Calculated properties

## Ru(0001) (clean surface), ordered monolayer of the sulfonic acid C8H18O3S (R-SO3H → RSO3* + ½ H2, R = octyl), 2-molecule cell, 4.54 molecules/nm²
r2SCAN+rVV10 on rev-vdW-DF2 geometries results
remark: this kind of calculation missed its lab check; such changes were mostly too negative
overlayer-induced change in work function ΔW: -3.02 eV

## amorphous GeS2, one He atom, at one cell's bottleneck, centred 2.49 Å from the nearest atom of the undisturbed glass, closest contact He to S 2.69 Å
PBE0-D3(BJ) on r2SCAN+rVV10 geometries results
remark: not checked against measurements; a learned potential made the glass
gas permeation barrier, taken as the maximum insertion energy along the easiest path through the glass with respect to the free gas: 0.24 eV
migration energy Em (deepest site to the peak of the lowest-barrier path across the glass): 0.27 eV

## pair of neutral He and Ge atoms in vacuum, lowest-lying state found, measured from the free-atom dissociation limit
scalar-relativistic MP2 results
remark: not checked against measurements
potential energy of interaction with the atoms 0.3 Å apart: 537.3 eV
potential energy of interaction with the atoms 0.35 Å apart: 369.6 eV
potential energy of interaction with the atoms 0.4 Å apart: 265.9 eV
potential energy of interaction with the atoms 0.45 Å apart: 198.0 eV
potential energy of interaction with the atoms 0.5 Å apart: 150.8 eV
potential energy of interaction with the atoms 0.6 Å apart: 90.09 eV

## OH-covered monoclinic HfO2(-111) (2.3 terminal OH nm⁻², 2.3 bridging OH nm⁻²), band of the O-H stretch of hydrogen-bonded OH bonded to two Hf (the higher in wavenumber of 2 such; one mode per cell) at the reacting site before the step (O)2HfCl2* + H2O → (O)2HfCl(OH)* + HCl (earlier: HfCl4 binds at O-H and loses Cl as HCl, then the grafted group loses Cl as HCl to another O-H), slab model with a cell area of 1.3 nm²
r2SCAN+rVV10 results
remark: such values missed their lab check in r2SCAN+rVV10
harmonic frequency ω: 3471 cm⁻¹
harmonic vibrational frequency upon H-to-D isotopic substitution: 2528 cm⁻¹

## Al in Fm-3m, interstitial N paired with Mo substituting for Al, supercell of 108 sites, d_pair = 2.12 Å, no host neighbors in common, CN(N–Al) = 3
RPBE on rescaled r2SCAN geometries results
remark: not checked against measurements; takes r2SCAN's k-mesh correction, which is too large for this functional; the interaction reaches far, so further shells and periodic images may matter
pair binding energy (positive when binding is favorable): -0.689 eV

## gaseous CuS⁺, triplet, cation of: copper monosulfide
B2GP-PLYP-D3(BJ)//ωB97X-D3(BJ) results
remark: the singlet is spin-contaminated, so the true gap is probably about twice this
electronic energy difference (singlet minus triplet): 0.42 eV

## *CHCHCHCCHO + *O → *CCHCHCCHO + *OH on Ir(111)
harmonic transition-state theory on optB88-vdW//rev-vdW-DF2 results
remark: the same calculation in rev-vdW-DF2 missed its lab check on barriers
log10 of the forward rate constant in s⁻¹ at 200 °C, per site at unit coverages: -1.2
log10 of the forward rate constant in s⁻¹ at 300 °C, per site at unit coverages: 1.3
log10 of the forward rate constant in s⁻¹ at 400 °C, per site at unit coverages: 3.1
log10 of the reverse reaction rate per site in s⁻¹ at unit coverages and 300 °C: 3.7

## aqueous-phase reaction of H2F3⁻ with Si(SiH3)2(OH)-SiH3 (Si cluster model) that breaks the Si-Si bond, 3 additional explicit water molecules, 1 M etchant, associative mechanism
ωB97M-V/C-PCM//B3LYP-D4 results
remark: this method missed its lab check
reactant-complex free energy at 25 °C, referenced to the free reactants: 24.2 kJ/mol
free energy of activation from the separated reactants to the first transition state at 25 °C (Si–F bond formation with 2 hydrogen transfers): 62.0 kJ/mol
ΔG(INT1, adduct) at 25 °C relative to separated reactants: 46.0 kJ/mol
ΔG‡ measured from the separated reactants at 25 °C (TS2: Si–Si scission and H transfer): 82.5 kJ/mol
free energy of intermediate 2, with the bond cleaved and a new group on the centre, relative to the isolated reactants at 25 °C: 72.0 kJ/mol
G(product complex) − G(separated reactants) at 25 °C: -76.1 kJ/mol

## alpha-Al2O3, Er_Al, uncharged defects at 1E20/cm3, mean over crystal directions
PBEsol (partly with r2SCAN force constants) + T-matrix and Boltzmann transport results
remark: the same calculation in r2SCAN missed its lab check; may not be converged in the phonon mesh
κ_lat at 300 K with the defects modeled as pure mass disorder: 26.3 W m-1 K-1
lattice thermal conductivity at 300 K with defect scattering from force-constant changes only: 29.7 W m-1 K-1

## amorphous In-Ga-Zn oxide (In:Ga:Zn = 1:1:2), In atom (bonded to 4 O and 1 H; to 5 O without the defect; 1.80 Å from the defect) at an O vacancy holding two H (charge 0; as two H on metals; the missing O was bonded to 3 In and 1 Zn; nearest metals In at 2.1 Å, Zn at 2.3 Å, In at 2.5 Å, In at 2.6 Å and Zn at 3.4 Å)
LAK on r2SCAN geometries results
remark: such values missed their lab check, which had only other elements; a learned potential made the glass; includes a lasting rearrangement of the glass
¹¹⁵In quadrupolar coupling constant C_Q: -199 MHz

## CsCl-type LuHg in Pm-3m, r2SCAN structure
LAK + Boltzmann transport with a constant mean free path results
remark: the same calculation in r2SCAN missed its lab check
effective carrier density derived from the magnitude of the averaged Hall coefficient at 295 K: 6.35 ×10²² cm⁻³
Hall mobility per nanometre of carrier mean free path (T = 295 K): 0.830 cm²/(V s)

## TiN(111)–orthorhombic Hf0.5Zr0.5O2–TiN(111) sandwich structure with its oxygen content raised by 5.6 atoms/nm², O atom (bonded to 3 Ti at 2.08 to 2.16 Å, 1 Al at 2.11 Å and 1 Hf at 2.15 Å; bonded to the added Al; 1.2 Å outside the electrode's outer plane that the polarization points towards) at Al on N's site (in the electrode's outer plane that the polarization points towards) in a stack
PBEsol ΔSCF on r2SCAN geometries results
remark: atoms' shifts narrowly missed their lab check; one small model of the interface; the oxide has a head-to-head domain wall; includes a wider rearrangement of the stack; atoms move off their sites
defect-induced shift in the O 1s binding energy of the same atom: 0.53 eV
initial-state term of ΔEB(O 1s) relative to the same atom in the defect-free model: 0.48 eV
ΔEB^final(O 1s), screening term only, vs. the same atom without the defect: 0.05 eV